Computed values

1. SiGe (space group F-43m) doped with 3.7×10²⁰ cm⁻³ O occupying 1.56% of the Ge sublattice, ordered alloy, periodic array of neutral dopants, at the undoped r2SCAN lattice, site symmetry mm2: r2SCAN meta-GGA (remark: not checked against measurements) ⟨d_NN⟩ around O 2.391 Å, shortest distance from O to an atom in its first coordination shell 1.685 Å, longest bond length around O 3.098 Å, magnitude of the O off-centring from the lattice site 1.16 Å, average first-nearest-neighbor (1NN) distance at the host site prior to substitution 2.402 Å, ⟨Δa/a⟩ expected on full cell relaxation -0.180 %
2. GaSb (F-43m) with O on 1.56% of the Sb sites (2.7×10²⁰ cm⁻³), periodic array of neutral dopants, at the undoped r2SCAN+rVV10 lattice, site symmetry 3m: r2SCAN meta-GGA (remark: not checked against measurements; another form is close in energy, and other methods may prefer it) ⟨d_NN⟩ around O 2.362 Å, shortest distance from O to an atom in its first coordination shell 2.010 Å, longest bond length around O 3.420 Å, magnitude of the O off-centring from the lattice site 0.54 Å, average first-nearest-neighbor (1NN) distance at the host site prior to substitution 2.643 Å, calculated bandgap variation arising from impurity-induced lattice strain alone 0.051 eV